At the LDA level, B1 MgO with 4 substitutional Be on the Mg sublattice per 16-formula-unit supercell (+2% biaxially strained (001) film modeled by one SQS, P1 space group, pseudocubic axes chosen so that a ≤ b) (remark: the same calculation in r2SCAN+rVV10 missed its lab check; r2SCAN+rVV10 missed a lab check of how strain shifts anatase's soft mode) shows a soft-mode wavenumber along a of 379 1/cm, a soft-mode frequency along the b axis of 379 1/cm, a c-axis soft-mode frequency of 525 1/cm, a fractional soft-mode contribution to ε_ion along a of 0.19, a soft-mode share of the b-axis lattice permittivity of 0.14 and a soft-mode fraction of the ionic dielectric constant along c of 0.08.

According to r²SCAN+rVV10, rutile-type TiO2 ((100) film at +3% biaxial strain, space group Pnn2, the ideal rutile cell's axes) (remark: this method missed its lab check; the cell is polar, so this may be a frozen ferroelectric's response; r2SCAN+rVV10 missed a lab check of how strain shifts anatase's soft mode; undoped rutile TiO2 comes out much too soft) has a soft-mode wavenumber along a of 147 1/cm, a soft-mode frequency along the b axis of 116 1/cm, a c-axis soft-mode frequency of 177 1/cm, a fractional soft-mode contribution to ε_ion along a of 0.97, a soft-mode share of the b-axis lattice permittivity of 0.98 and a soft-mode fraction of the ionic dielectric constant along c of 0.91.

According to r²SCAN+rVV10, a periodic stack of TiO2 and ZrO2 (110) layers sharing one rutile lattice (1 and 1 cation planes in turn, stress-free, space group Pc, the ideal rutile cell's axes a ≤ b) (remark: this method missed its lab check; the cell is polar, so this may be a frozen ferroelectric's response; undoped rutile TiO2 comes out much too soft) has a soft-mode wavenumber along a of 177 1/cm, a soft-mode frequency along the b axis of 177 1/cm, a c-axis soft-mode frequency of 38 1/cm, a fractional soft-mode contribution to ε_ion along a of 0.46, a soft-mode share of the b-axis lattice permittivity of 0.46 and a soft-mode fraction of the ionic dielectric constant along c of 0.11.

According to PBEsol, Sn-substituted perovskite BaTiO3 (1 Sn on Ti sites per 8 formula units) (stress-free R3m crystal, a ≤ b ≤ c along the pseudocubic cell edges) (remark: the same calculation in r2SCAN+rVV10 missed its lab check; the cell is polar, so this may be a frozen ferroelectric's response) has a soft-mode wavenumber along a of 147 1/cm, a soft-mode frequency along the b axis of 147 1/cm, a c-axis soft-mode frequency of 147 1/cm, a fractional soft-mode contribution to ε_ion along a of 0.11, a soft-mode share of the b-axis lattice permittivity of 0.11 and a soft-mode fraction of the ionic dielectric constant along c of 0.11.

According to LDA, BaZrO3 perovskite ((001)-oriented film under -1% biaxial strain, space group I4/mcm, pseudocubic setting with a ≤ b) (remark: the same calculation in r2SCAN+rVV10 missed its lab check; r2SCAN+rVV10 missed a lab check of how strain shifts anatase's soft mode) has a soft-mode wavenumber along a of 123 1/cm, a soft-mode frequency along the b axis of 123 1/cm, a c-axis soft-mode frequency of 134 1/cm, a fractional soft-mode contribution to ε_ion along a of 0.45, a soft-mode share of the b-axis lattice permittivity of 0.45 and a soft-mode fraction of the ionic dielectric constant along c of 0.45.

At the r²SCAN+rVV10 level, perovskite SrHfO3 with 1 Ga for Hf and 1 Ta for Hf in 8 formula units (lowest arrangement found, stress-free, space group P-1, pseudocubic axes a ≤ b ≤ c) (remark: this method missed its lab check) shows a soft-mode wavenumber along a of 203 1/cm, a soft-mode frequency along the b axis of 197 1/cm, a c-axis soft-mode frequency of 189 1/cm, a fractional soft-mode contribution to ε_ion along a of 0.11, a soft-mode share of the b-axis lattice permittivity of 0.10 and a soft-mode fraction of the ionic dielectric constant along c of 0.16.

At the LDA level, perovskite CaTiO3 with 2 La for Ca and 1 Ca vacancy in 8 formula units (lowest arrangement found, stress-free, space group Pmm2, pseudocubic axes a ≤ b ≤ c) (remark: the same calculation in r2SCAN+rVV10 missed its lab check; the perovskite cell's tilts and polarity may come from its cation order; the cell is polar, so this may be a frozen ferroelectric's response) shows a soft-mode wavenumber along a of 57 1/cm, a soft-mode frequency along the b axis of 120 1/cm, a c-axis soft-mode frequency of 86 1/cm, a fractional soft-mode contribution to ε_ion along a of 0.37, a soft-mode share of the b-axis lattice permittivity of 0.19 and a soft-mode fraction of the ionic dielectric constant along c of 0.33.

According to LDA, an anatase TiO2 supercell of 8 formula units with 2 Sc and 2 Sb substituting for Ti (lowest-energy config. found, stress σ = 0, s.g. P2221, ideal anatase axes a ≤ b) (remark: the same calculation in r2SCAN+rVV10 missed its lab check) has a soft-mode wavenumber along a of 284 1/cm, a soft-mode frequency along the b axis of 284 1/cm, a c-axis soft-mode frequency of 343 1/cm, a fractional soft-mode contribution to ε_ion along a of 0.17, a soft-mode share of the b-axis lattice permittivity of 0.17 and a soft-mode fraction of the ionic dielectric constant along c of 0.42.

According to PBEsol, anatase TiO2 co-doped with 2 La substituting for Ti and 2 interstitial Li per 8 formula units (lowest-energy configuration found, relaxed to zero stress, space group P-1, parent anatase axes with a ≤ b) (remark: the same calculation in r2SCAN+rVV10 missed its lab check; the anatase cell is partly reconstructed) has a soft-mode wavenumber along a of 105 1/cm, a soft-mode frequency along the b axis of 171 1/cm, a c-axis soft-mode frequency of 139 1/cm, a fractional soft-mode contribution to ε_ion along a of 0.11, a soft-mode share of the b-axis lattice permittivity of 0.23 and a soft-mode fraction of the ionic dielectric constant along c of 0.13.

At the LDA level, rutile-phase TiO2 with 1 substitutional Si on the Ti sublattice per 8-formula-unit supercell (coherent (110) epitaxy on IrO2, film symmetry Cm, indexed on the ideal rutile cell with a ≤ b) (remark: the same calculation in r2SCAN+rVV10 missed its lab check; for one orientation of the dopants; the cell is polar, so this may be a frozen ferroelectric's response; r2SCAN+rVV10 missed a lab check of how strain shifts anatase's soft mode; undoped rutile TiO2 comes out much too soft) shows a soft-mode wavenumber along a of 122 1/cm, a soft-mode frequency along the b axis of 122 1/cm, a c-axis soft-mode frequency of 202 1/cm, a fractional soft-mode contribution to ε_ion along a of 0.11, a soft-mode share of the b-axis lattice permittivity of 0.11 and a soft-mode fraction of the ionic dielectric constant along c of 0.11.

According to r²SCAN+rVV10, an anatase TiO2 supercell of 8 formula units with 2 La and 1 W substituting for Ti (lowest-energy config. found, stress σ = 0, s.g. P1, ideal anatase axes a ≤ b) (remark: this method missed its lab check; the anatase cell is probably only metastable; the anatase cell is partly reconstructed) has a soft-mode wavenumber along a of 132 1/cm, a soft-mode frequency along the b axis of 496 1/cm, a c-axis soft-mode frequency of 123 1/cm, a fractional soft-mode contribution to ε_ion along a of 0.22, a soft-mode share of the b-axis lattice permittivity of 0.10 and a soft-mode fraction of the ionic dielectric constant along c of 0.11.

According to PBEsol, anatase-type TiO2 with Zr occupying 6 of the Ti sites in 8 formula units (one SQS supercell relaxed to zero stress, P-1 symmetry, parent anatase axes, a ≤ b) (remark: the same calculation in r2SCAN+rVV10 missed its lab check) has a soft-mode wavenumber along a of 247 1/cm, a soft-mode frequency along the b axis of 141 1/cm, a c-axis soft-mode frequency of 312 1/cm, a fractional soft-mode contribution to ε_ion along a of 0.52, a soft-mode share of the b-axis lattice permittivity of 0.18 and a soft-mode fraction of the ionic dielectric constant along c of 0.30.

At the PBEsol level, LaScO3 perovskite ((001)-oriented film under -1% biaxial strain, space group P21/m, pseudocubic setting with a ≤ b) (remark: the same calculation in r2SCAN+rVV10 missed its lab check; r2SCAN+rVV10 missed a lab check of how strain shifts anatase's soft mode) shows a soft-mode wavenumber along a of 161 1/cm, a soft-mode frequency along the b axis of 139 1/cm, a c-axis soft-mode frequency of 161 1/cm, a fractional soft-mode contribution to ε_ion along a of 0.24, a soft-mode share of the b-axis lattice permittivity of 0.58 and a soft-mode fraction of the ionic dielectric constant along c of 0.33.

At the LDA level, perovskite SrTiO3 with 1 Ti vacancy and 2 O vacancies in 8 formula units (lowest arrangement found, stress-free, space group P1, pseudocubic axes a ≤ b ≤ c) (remark: the same calculation in r2SCAN+rVV10 missed its lab check; the cell is polar, so this may be a frozen ferroelectric's response; omits the quantum motion that keeps real SrTiO3 non-polar) shows a soft-mode wavenumber along a of 88 1/cm, a soft-mode frequency along the b axis of 56 1/cm, a c-axis soft-mode frequency of 41 1/cm, a fractional soft-mode contribution to ε_ion along a of 0.41, a soft-mode share of the b-axis lattice permittivity of 0.20 and a soft-mode fraction of the ionic dielectric constant along c of 0.23.

According to r²SCAN+rVV10, TiO2 (rutile, 16 f.u.) with Mg-for-Ti substitution (×1) and interstitial Mg (×1) (lowest-energy arrangement identified, zero stress, space group Cm (No. 8), axes of the ideal rutile cell with a ≤ b) (remark: this method missed its lab check; the rutile cell can't hold a distortion that may lower it; undoped rutile TiO2 comes out much too soft) has a soft-mode wavenumber along a of 138 1/cm, a soft-mode frequency along the b axis of 89 1/cm, a c-axis soft-mode frequency of 187 1/cm, a fractional soft-mode contribution to ε_ion along a of 0.24, a soft-mode share of the b-axis lattice permittivity of 0.16 and a soft-mode fraction of the ionic dielectric constant along c of 0.14.

According to LDA, rutile-type TiO2 with 2 substitutional Y on the Ti sublattice and 1 vacancy on the O sublattice per 8-formula-unit cell (most stable configuration found, (110)-oriented film coherently strained on MoO2, C2 symmetry, ideal rutile axes with a ≤ b) (remark: the same calculation in r2SCAN+rVV10 missed its lab check; the rutile cell is partly reconstructed; functionals give different space groups; for one orientation of the dopants; r2SCAN+rVV10 missed a lab check of how strain shifts anatase's soft mode; undoped rutile TiO2 comes out much too soft) has a soft-mode wavenumber along a of 115 1/cm, a soft-mode frequency along the b axis of 115 1/cm, a c-axis soft-mode frequency of 276 1/cm, a fractional soft-mode contribution to ε_ion along a of 0.28, a soft-mode share of the b-axis lattice permittivity of 0.28 and a soft-mode fraction of the ionic dielectric constant along c of 0.10.